When BaSnWO₆ in P312, trigonal is calculated with MACE-MPA-0 (machine-learned potential), the arithmetic mean of the Voigt and Reuss shear moduli is 36.19 GPa, the VRH Young's modulus is 94.54 GPa, the elastic tensor component C11 is 187.2 GPa, the elastic tensor component C12 is 93.70 GPa, the elastic tensor component C13 is 39.07 GPa and the elastic tensor component C33 is 89.54 GPa.
When InAl₃P₃As in Pmm2, orthorhombic is calculated with GFN1-xTB (tight binding), the volume per atom is 23 A^3/atom.
We ran PET-OMAD-S (machine-learned potential) on Ti₆ZnAl in Pm3̄, cubic and found that its minimum optical phonon frequency ω_min at the Γ point (imaginary modes negative) is 146.7 1/cm.
We ran DFT (PBEsol) on Al4N3Sb in Pmm2 and found that its mean density of states in a window of roughly ±0.2 eV centred on EF is 0.134 states/eV per atom.